Crystal	Space group	System	Method	Remark	Result
Si2N2O	Cmc21	P on Si's site next to interstitial H, charge +1, spin 1/2, about C1 symmetry, nucleus: Si with 1 O at 1.62 Å and 3 N at 1.72 to 1.74 Å, 2.82 Å from the atom with the most spin	PBEsol on HSE06 geometries	this charge is never the stable one; the isotropic part lacks core polarization	isotropic ²⁹Si hyperfine coupling a -1.35 MHz; axial ²⁹Si hyperfine coupling b (A∥ = a + 2b) -0.58 MHz
gas-phase ion-pair formation e⁻ + Al(iBu) → Al⁺ + iBu⁻ + e⁻	-	-	r²SCAN-D4//ωB97X-D3(BJ)	not checked against measurements	thermochemical threshold energy at 0 K 8.79 eV
beta-Si3N4 (0001) with 6.0 OH and 6.0 NH groups per nm²	-	HfCl4 adsorbed, 1.50 nm² cell	r²SCAN+rVV10	includes a surface proton's move; the slab has a lower form	change in the cell's dipole moment on adsorption (positive if its positive end points outward) -0.14 e Å; zero-point correction to the adsorption energy 0.04 eV; harmonic entropy of adsorption (250 °C, 1 bar) -179 J/(mol K)
AlN(10-10), with one OH on each top Al and one H on each top N, after replacing 2.2 OH per nm² by F	-	0.93 nm² cell	r²SCAN+rVV10	from a provisional projection; the starting surface has a lower form	mean ICOHP of the intact back bonds to N before the modification (surface Al bonded to 1 F of the added atoms) -5.43 eV; mean ICOHP of the intact back bonds to N after the modification (surface Al bonded to 1 F of the added atoms) -5.49 eV
palladium silicide PdSi	No. 62	stoichiometric crystal	r²SCAN + transition-state theory with r²SCAN vibrations	this method missed its lab check on diffusion in compounds; a lower path may exist	Arrhenius activation energy at 300 °C of the net-transport (not tracer) diffusivity of Pd (along c) 2.41 eV; log10 of the net-transport (not tracer) diffusivity of Pd in cm²/s at 100 °C (along c) -34.4; log10 of the net-transport (not tracer) diffusivity of Pd in cm²/s at 300 °C (along c) -23.0; log10 of the net-transport (not tracer) diffusivity of Pd in cm²/s at 400 °C (along c) -19.9; prefactor of the net-transport (not tracer) diffusivity of Pd (along c) 0.02 cm²/s; activation volume of the net-transport (not tracer) diffusivity of Pd (along c) 1.03 atomic volumes
α-phase In2Se3 monolayer	-	at +4% biaxial strain, relaxed from a polar start, fourfold metal below and sixfold above	HSE06 on r²SCAN+rVV10 geometries	not checked against measurements	out-of-plane 2D polarization (positive upward) -11.56 pC/m; electrostatic potential step (vacuum above minus below) -1.305 V
CsCl-type IrAl(110)/7.9 C atoms per nm²/CsCl-type IrAl(110) junction	-	listed from the bottom up, close-packed rows parallel	r2SCAN meta-GGA	an idealized interface; a lower structure may exist	mean Bader charge of the interlayer's C atoms -0.69 e; shortest C-Al distance 1.98 Å; shortest C-Ir distance 2.04 Å
surface reaction H2O_ads + I_ads → HI_ads + OH_ads on Si-terminated tetragonal WSi2(112)	-	-	harmonic transition-state theory on r²SCAN+rVV10//rev-vdW-DF2	the same calculation in rev-vdW-DF2 missed its lab check on barriers	log10 of the backward rate constant in s⁻¹ (300 °C, per site at unit coverages) 13.0
amorphous SiO2 with 4.1 OH/nm²	-	band of the antisymmetric deformation of CH3 bonded to N (mixed with the umbrella of CH3 bonded to N; 8 modes per cell) at the reacting site before the step O-H* + O-Hf(C5H5)(NMe2)2* → (O)2Hf(C5H5)(NMe2)* + HNMe2 (earlier: HfCp(NMe2)3 binds at O-H and loses NMe2 as HNMe2), 1.5 nm² cell	DFT (PBEsol)	not checked against measurements; one small patch, and a learned potential made the glass; rough, from few k-points	infrared intensity (per cell, summed over both in-plane directions) 75 km/mol
MgO(100) (initially clean) + 11.4 HCl(ads) per nm²	-	1.41 nm² cell	r²SCAN+rVV10	a rebuilt layer, which a real surface needn't reach	mean Bader charge (added H bonded to 1 O) 0.59 e; mean H-O bond length (added H bonded to 1 O) 0.974 Å
clean Cu(111)	-	reaction aniline → NHPh* + H* (dissociative adsorption), 0.88 nm² cell	RPBE//r²SCAN+rVV10	r2SCAN+rVV10 missed its lab check on barriers	activation barrier (from the adsorbed state) 1.79 eV; transition-state energy (relative to the separated reactants) 2.31 eV; reverse barrier 0.68 eV; overall barrier (largest rise from any state to a later one) 2.31 eV
anti-CdI2-type Ag2F	-	r2SCAN structure	PBEsol + Boltzmann transport with a constant mean free path	not checked against measurements	transverse orbital magnetoresistance Δρ/ρ (averaged over three axes, with field times mean free path at 100 T nm) 0.14 %; transverse orbital magnetoresistance Δρ/ρ (averaged over three axes, with field times mean free path at 1000 T nm) 10 %; longitudinal orbital magnetoresistance Δρ/ρ (averaged over three axes, with field times mean free path at 100 T nm) 0.034 %; longitudinal orbital magnetoresistance Δρ/ρ (averaged over three axes, with field times mean free path at 1000 T nm) 2.7 %